According to HSE06, neutral antisite tantalum on the germanium sublattice (Ta_Ge) (site 1 of 4) in Ta9VGe6 (#38) (32-atom supercell, referenced to the pure elements) (remark: doubtful: it includes the strain energy of another functional's geometry) has a formation enthalpy of 2.4 eV.
At the PBEsol level, substitutional indium on the silicon site (In_Si) in gupeiite (triiron silicide) (1 in every 8 substituted) shows a lattice constant a of 5.581 Å, an average bond length at the dopant site (8 nearest neighbors) of 2.526 Å and a per-atom volume change ΔV/V0 of 2.940 %.
At the r²SCAN+rVV10 level, Ga2AlBAs4 (#8) shows a hole eff. mass (directional harmonic avg.) of 0.173 m₀.
At the HSE06 level, a (100)-oriented SrLa4Te5 surface (#139) (6.8 Å slab) (remark: doubtful: it includes the strain energy of another functional's geometry) shows an E_surf of 0.7 J/m².
According to r²SCAN, CoAg (P-3m1) has a total magnetic moment per atom of 0.9 μ_B/atom.
At the r²SCAN level, a (10-10)-oriented Sc3Rh4Cu surface (#166) (5.1 Å slab) shows a N(E) within ~0.2 eV of EF of 0.468 states/eV per atom.
At the PBEsol level, substitutional platinum on the nickel site (Pt_Ni) (site 3 of 4) in PdNi7 (#123) (doped with 3.57% platinum) shows a lattice constant a of 2.527 Å, a lattice constant c of 13.95 Å, an average bond length at the dopant site (12 nearest neighbors) of 2.522 Å and a per-atom volume change ΔV/V0 of 1.506 %.
According to PBEsol, a neutral missing magnesium atom (V_Mg) (site 1 of 3) in Mg5Ag4Cu (#123) (40-atom supercell) has a N(E) within ~0.4 eV of EF of 0.303 states/eV per atom.
According to HSE06, substitutional niobium on the hafnium site (Nb_Hf) (6-fold site) in Ca4Hf4O11 (#6) (1 in every 8 substituted) (remark: doubtful: two programs disagree under PBEsol) has an energy of substitution of 3.1 eV.
According to r²SCAN, substitutional antimony on the tantalum site (Sb_Ta) in trirutile Ta2VO6 (1 in every 8 substituted) (remark: not the ground state) has a lattice constant a of 4.755 Å, a lattice constant c of 9.268 Å, an average bond length at the dopant site (6 nearest neighbors) of 2.207 Å and a per-atom volume change ΔV/V0 of 0.996 %.
At the r²SCAN level, neutral antisite silicon on the tin sublattice (Si_Sn) (site 1 of 2) in SnSi5 (#156) (36-atom supercell) shows a N(E) within ~0.4 eV of EF of 0.069 states/eV per atom.
According to r²SCAN, FePt2Ga (I4/mmm) has a total magnetic moment per atom of 0.9 μ_B/atom.
At the r²SCAN level, a neutral native antimony interstitial (Sb_i) in Ba5Sb3 (#193) (32-atom supercell) shows a maximum host-atom displacement Δr_max of 0.145 Å.
At the PBEsol level, Hf2Zr4S3 (#2) shows a formation energy per atom of -1.2 eV atom⁻¹.
According to PBEsol, a (100)-oriented Ti2TaMo6 surface (#12) (7.7 Å slab) has a N(E) within ~0.2 eV of EF of 1.113 states/eV per atom.
At the HSE06 level, substitutional indium on the zinc site (In_Zn) (6-fold site) in Ti3Zn3N (#227) (1 in every 12 substituted) shows a N(E) within ~0.4 eV of EF of 0.488 states/eV per atom.
At the MVS level, SrCuInS3 (#63) shows a calculated band gap Eg of 1.3 eV.
At the r²SCAN+D4 level, In2AlN3 (P-3m1) shows a mean atomic volume of 11 A^3/atom.
At the r²SCAN+rVV10 level, substitutional titanium on the scandium site (Ti_Sc) (site 1 of 2) in MgSc2SnN4 (#25) (1 in every 8 substituted) shows a calculated largest spacing between adjacent energy levels near the Fermi level of 1.071 eV and a calculated energy of the lowest unoccupied state relative to the highest occupied state of 0.000 eV.
According to HSE06, RhZn2Al6 (#157) has a N(E) within ~0.4 eV of EF of 0.287 states/eV per atom.
According to PBEsol, a neutral missing tellurium atom (V_Te) (site 1 of 4) in RbSc5Te8 (#12) (28-atom supercell) (remark: doubtful: it relaxed to a cell whose proportions differ from the given one's by over 8%) has a total spin moment per cell of 1.308 Bohr magnetons and a maximum site-projected spin moment of 0.137 Bohr magnetons.
At the HSE06 level, HfPd2Cu (I4/mmm) shows a N(E) within ~0.2 eV of EF of 0.312 states/eV per atom and a Fermi-surface average of vF of 6.511 10⁵ m/s.
According to MACE-MPA-0 (machine-learned potential), a neutral missing indium atom (V_In) (site 2 of 2) in ScInAlN3 (#10) (48-atom supercell, referenced to the pure elements) has a formation enthalpy of 1.7 eV.
According to PBEsol, neutral antisite arsenic on the molybdenum sublattice (As_Mo) (site 1 of 2) in K2Mo3As3 (#187) (32-atom supercell) has a N(E) within ~0.4 eV of EF of 0.520 states/eV per atom.